Simulation summary

Within WC, the (101) surface of Ti5AlPb2 (space group I4/mcm) (4.6 Å film) (remark: doubtful: it includes the strain energy of another functional's geometry) is found to have a surface energy of 1.60 J/m^2.

Within HSE06+D3(BJ), NbV2Sn2S10 (space group P-3m1) is found to have a density of states within about 0.4 eV of the Fermi energy of 0.179 states/eV per atom, a spin polarisation near the Fermi level of 57.22 % and a maximum local spin moment of 1.160 μB.

Within GGA-PBEsol, ZnCaSO (space group Pmm2) is found to have a S–neighbour distance averaged over the 6 closest atoms of 2.615 angstrom.

Within GGA-PBEsol, the (1 0 0) surface of Pd8Au2Te (palladium gold telluride) (space group C2/m) (thickness t = 13.7 Å) is found to have a work function φ of 5.14 eV.